Li2BaTiSe4 in I-42m, no. 121 was studied in DFT-r2SCAN, where its volume equals 26.3 Å³/atom.

BeGa2O4 in Fd-3m, no. 227 was studied in DD-r2SCANH with spin-orbit coupling, where its excess of the least direct gap over the band gap by DD-r2SCANH equals 0.00 eV.

Within DFT-r2SCAN, LiAuF4 in C2/c, no. 15 is found to have a static permittivity of 4.7.

ilmenite NaBiO3 in R-3 was studied in DFT-r2SCAN, where its net moment equals 0.00 μB/atom.

K3V(O2)4 in I-42m was studied in DFT-r2SCAN, where its largest piezoelectric shear coefficient equals 30.1 pC/N.

Within DFT-PBEsol, Ca2IrH6 in Fm-3m is found to have a phonon-limited resistivity at 300 K along the best direction of 22.00 μΩ cm, a ratio of the highest to the lowest resistivity by direction of 1.00, a phonon-limited resistivity at 77 K by Ziman's formula of 2.74 μΩ cm, a rise of the phonon-limited resistivity with temperature at 300 K of 0.47 % per K, a Drude lifetime of the electrons at 300 K of 26.0 fs and a plasma energy in PBEsol of 2.93 eV.

Ba2CuBi in Fm-3m, no. 225 was studied in DFT-HSE06, where its calculated least direct gap equals 0.94 eV, its density equals 6.20 g/cm³ and its energy above competing phases equals 111 meV/atom.

Within phonons alone in PBEsol, at 300 K, TiP-type ZrAs is found to have a mean free path of electrons at 300 K of 9.8 nm.

Within DD-RSH-CAM with spin-orbit coupling, Li2Ge3ON4 in Cm, no. 8 is found to have a calculated band gap of 3.97 eV.

Within r2SCAN+rVV10, NaScSe2 in R-3m is found to have a volume of 22.6 Å³/atom.

LuHfIr2 in Fm-3m was studied in DFT-PBEsol, where its net moment equals 0.00 μB/atom.

Within HSE06+D3, GaAlSnSb2 in Pnma, no. 62 is found to have a net moment of 0.00 μB/atom.